Calculated properties

We ran DD-PBE0 on HSE06 geometries on Au_i in Si (charge 0, spin 1/2, about Td symmetry, nucleus: Si with 4 Si at 2.36 Å, 4.7 Å from the atom with the most spin, mean of 4 alike) (remark: this charge is never the stable one; probably depends on the cell's size; the isotropic part lacks core polarization) and found that its isotropic hyperfine constant a(²⁹Si) is -20.8 MHz and its silicon-29 dipolar hyperfine coupling constant (A∥ − A_iso)/2 is -0.27 MHz.